1. W2N3Br3 in No. 6: r2SCAN+rVV10 density 7.139 g/cm³, mean distance to the nearest neighbour 2.207 Å, lattice constant a 4.976 Å, lattice constant b 3.137 Å, lattice constant c 9.707 Å, β of the conventional cell 94.43 °
2. NbRu5CoAl5 in No. 119: PET-MAD-S 1.6 (machine-learned potential) volume 13.4 Å³ per atom